DFT results

(111) surface of copper with one adatom, reaction CuCl(py)* → CuCl(py)(g) (py = pyridine) at the added Cu atom (originally bonded to 3 Cu), 1.37 nm² supercell by r2SCAN+rVV10 (remark: not checked against measurements) → desorption energy of the etching product 2.13 eV
β-ZrF4(100), reaction Zr(OCH3)2* + 2 F* → Zr vacancy + ZrF2(OCH3)2(g) at a top Zr atom (originally bonded to 6 F), 1.54 nm² cell by HSE06-D3(BJ)//r2SCAN+rVV10 (remark: not checked against measurements; a state may be metastable) → desorption energy of the etching product 3.66 eV
fluorine-passivated β-Ga2O3(010) with 11.6 fluorine atoms per nm², reaction Ga(hfac)3* → Ga vacancy + Ga(hfac)3(g) at a top Ga atom (originally bonded to 3 F and 2 O), 1.37 nm² supercell by RPBE//r2SCAN+rVV10 (remark: not checked against measurements; a state may be metastable; crowded by its periodic images; the surface is metastable, as it has a lower form) → desorption energy of the etching product -2.28 eV
(110) facet of ZnF2, reaction ZnI2* → Zn vacancy + ZnI2(g) at a top Zn atom (originally bonded to 5 F), 1.65 nm² supercell by RPBE//r2SCAN+rVV10 (remark: not checked against measurements; a state may be metastable) → desorption energy of the etching product -0.02 eV
a-AlOF, reaction Al(py)* + 3 F* → Al vacancy + AlF3(py)(g) (py = pyridine) at a top Al atom (originally bonded to 4 F and 2 O), after surface restructuring, in a cell of 1.39 nm² by RPBE//r2SCAN+rVV10 (remark: not checked against measurements; a state may be metastable; one site of one small amorphous model) → desorption energy of the etching product 1.80 eV
amorphous Al2O3 with 7.2 F/nm², reaction Al(PMe3)* + 3 F* → Al vacancy + AlF3(PMe3)(g) at a top Al atom (originally bonded to 2 O and 2 F), 1.11 nm² supercell by r2SCAN+rVV10 (remark: not checked against measurements; one patch of a glass that a learned potential made; the surface is metastable, as it has a lower form) → desorption energy of the etching product 3.31 eV
fivefold site on the (100) surface of ScF3, reaction Sc(CH3)3* → Sc vacancy + Sc(CH3)3(g) at a top Sc atom (originally bonded to 5 F), 1.62 nm² supercell by HSE06-D3(BJ)//r2SCAN+rVV10 (remark: not checked against measurements; the vacancy's form may be peculiar to r2SCAN+rVV10) → desorption energy of the etching product 4.78 eV
six-coordinated surface site of GaF3(01-12), reaction Ga(acac)* + 2 F* → Ga vacancy + GaF2(acac)(g) at a top Ga atom (originally bonded to 6 F), 2.01 nm² supercell by RPBE//r2SCAN+rVV10 (remark: not checked against measurements) → desorption energy of the etching product 1.50 eV
α-AlF3(01-12) at its fivefold-coordinated site, reaction AlBr3* → Al vacancy + AlBr3(g) at a top Al atom (originally bonded to 5 F), 1.92 nm² supercell by rev-vdW-DF2//r2SCAN+rVV10 (remark: not checked against measurements; a state may be metastable) → desorption energy of the etching product 2.32 eV
surface-chlorinated monoclinic HfO2(-111) (Cl coverage: 9.2 atoms/nm²), reaction HfBr4* → Hf vacancy + HfBr4(g) at a top Hf atom (originally bonded to 4 O and 3 Cl), 1.31 nm² supercell by HSE06-D3(BJ)//r2SCAN+rVV10 (remark: not checked against measurements; includes the strain of a crowded layer; may include a rearrangement of the surface) → desorption energy of the etching product 1.97 eV
(0001) facet of LaF3, reaction La(NMe2)2* + F* → La vacancy + LaF(NMe2)2(g) at a top La atom (originally bonded to 9 F), 1.33 nm² supercell by r2SCAN+rVV10 (remark: not checked against measurements; a state may be metastable) → desorption energy of the etching product 5.78 eV
surface-fluorinated wurtzite ZnO(10-10), θ(F) = 11.9 nm⁻², reaction Zn(HCOO)* + F* → Zn vacancy + ZnF(HCOO)(g) at a top Zn atom (originally bonded to 4 F and 1 O), 1.34 nm² supercell by rev-vdW-DF2//r2SCAN+rVV10 (remark: not checked against measurements; the surface is metastable, as it has a lower form) → desorption energy of the etching product 2.24 eV
(10-14) facet of NiCl2, reaction Ni(CF3COO)* + Cl* → Ni vacancy + NiCl(CF3COO)(g) at a top Ni atom (originally bonded to 5 Cl), 1.44 nm² supercell by rev-vdW-DF2//r2SCAN+rVV10 (remark: not checked against measurements) → desorption energy of the etching product 2.76 eV
a-HfF4, reaction Hf(CH3)* + 3 F* → Hf vacancy + HfF3(CH3)(g) at a top Hf atom (originally bonded to 6 F), 1.39 nm² supercell by r2SCAN+rVV10 (remark: not checked against measurements; one site of one small amorphous model) → desorption energy of the etching product 2.91 eV
(110) facet of MgF2, reaction Mg(NMe2)* + F* → Mg vacancy + MgF(NMe2)(g) at a top Mg atom (originally bonded to 5 F), 1.58 nm² supercell by RPBE//r2SCAN+rVV10 (remark: not checked against measurements) → desorption energy of the etching product 2.87 eV
(10-10) facet of LaCl3, reaction La(hfac)3* → La vacancy + La(hfac)3(g) at a top La atom (originally bonded to 8 Cl), 1.96 nm² supercell by ωB97M-V//r2SCAN+rVV10 (remark: not checked against measurements; a state may be metastable) → desorption energy of the etching product 4.31 eV
fluorinated monoclinic ZrO2(-111), with 18.0 F per nm², reaction Zr(OCH3)3* + F* → Zr vacancy + ZrF(OCH3)3(g) at a top Zr atom (originally bonded to already come out onto the surface, 6.4 Å from its site, and has 6 F), in a rebuilt form of the surface, 1.33 nm² cell by HSE06-D3(BJ)//r2SCAN+rVV10 (remark: not checked against measurements; includes a rearrangement of the surface; the surface has many rebuilt forms, and lower ones may exist; the surface is metastable, as it has a lower form) → desorption energy of the etching product 3.23 eV
δ-ZnCl2(100), reaction Zn(PMe3)2* + 2 Cl* → Zn vacancy + ZnCl2(PMe3)2(g) at a top Zn atom (originally bonded to 4 Cl), 1.82 nm² cell by HSE06-D3(BJ)//r2SCAN+rVV10 (remark: not checked against measurements; a state may be metastable) → desorption energy of the etching product 2.39 eV
Ir(111) with an adatom, reaction IrCl2(CO)2* → IrCl2(CO)2(g) at the added Ir atom (originally bonded to 3 Ir), 1.59 nm² cell by rev-vdW-DF2//r2SCAN+rVV10 (remark: not checked against measurements; a state may be metastable; a structure isn't fully relaxed) → desorption energy of the etching product 4.03 eV
β-ZrF4(100) surface, reaction ZrCl* + 3 F* → Zr vacancy + ZrF3Cl(g) at a top Zr atom (originally bonded to 6 F), 1.54 nm² supercell by RPBE//r2SCAN+rVV10 (remark: not checked against measurements) → desorption energy of the etching product 0.50 eV
fluorinated bixbyite Y2O3(111), with 3.1 F per nm², reaction Y(CH3)* + 2 F* → Y vacancy + YF2(CH3)(g) at a top Y atom (originally bonded to 3 O and 3 F), 1.94 nm² cell by rev-vdW-DF2//r2SCAN+rVV10 (remark: not checked against measurements) → desorption energy of the etching product 7.56 eV
surface-fluorinated bixbyite In2O3(111) (F coverage: 3.4 atoms/nm²), reaction In(NMe2)* + 2 F* → In vacancy + InF2(NMe2)(g) at a top In atom (originally bonded to 3 O and 3 F), 1.78 nm² supercell by rev-vdW-DF2//r2SCAN+rVV10 (remark: not checked against measurements) → desorption energy of the etching product 5.13 eV
a-HfOF2, reaction HfCl4* → Hf vacancy + HfCl4(g) at a top Hf atom (originally bonded to 6 F), 1.39 nm² supercell by r2SCAN+rVV10 (remark: not checked against measurements; a state may be metastable; one site of one small amorphous model) → desorption energy of the etching product 2.40 eV